Computed values

LDA gives ordered Sn0.25Si0.75O2 (R3m) an electron effective mass of 0.78 electron masses.
LDA gives LiF (Fm-3m) an electron effective mass of 0.93 electron masses.
LDA predicts that ZnCd2F2Br4 (Pmmm) has an electron effective mass of 0.25 electron masses.
GGA-PBE gives AlBN2 (P-4m2) an electron effective mass of 0.42 electron masses.
GGA-PBE gives β-trilithium antimonide (-2.4% biaxial strain in the (111) plane) an electron effective mass of 0.37 electron masses.
LDA predicts that CdZn5S3Se3 (Cm) (+3% biaxial strain in the (100) plane) has an electron effective mass of 0.11 electron masses.
GGA-PBEsol gives Li2TaNbO6 (C2/m) (-1.2% uniaxial strain along [100]) (remark: doubtful) an electron effective mass of 2.35 electron masses.
GGA-PBE gives InGaS3 (Cm) (on the lattice of InGaSe3) an electron effective mass of 0.23 electron masses.
GGA-PBE gives TaNbO5 (Pm) (remark: doubtful) an electron effective mass of 0.55 electron masses.
In experiments on unstrained BaTiO3 (phase not stated), the electron mass is 10 m_e (smallest effective mass, slightly oxygen-deficient). GGA-PBE gives cubic barium titanium oxide (-1.5% biaxial strain in the (110) plane) an electron effective mass of 0.57 electron masses.
GGA-PBEsol gives Mg2GeSnO6 (R3) an electron effective mass of 0.31 electron masses.
LDA predicts that a two-dimensional crystal of ZnPbCl6 has an electron effective mass of 1.30 electron masses.